Simulation summary

compound; method; remark; result
Fd-3m ZrMo2(100) on P-43m Cu3VS4(100); r²SCAN+rVV10; -; "shortest distance across 2.41 Å; interface dipole -1.54 eV"
Si0.5625Ge0.3125Sn0.125/Ge heterostructure on Ge(001); HSE06 with spin–orbit coupling; -; "hole barrier from the first layer into the second -0.283 eV; calculated first layer's gap 0.767 eV; calculated second layer's gap 0.716 eV"
P6/mmm ThNi2(10-11) on R-3m Sr3P2O8(01-12), fit 2; r²SCAN+rVV10 with HSE06 band edges; this method failed a lab check: a barrier's change between two metals on one substrate; "electron barrier 2.54 eV; hole barrier 4.99 eV"
Fm-3m VH2(110) on F-43m YPtSb(110); r²SCAN+rVV10; this method failed a lab check: work of separation; work of separation 2.01 J/m²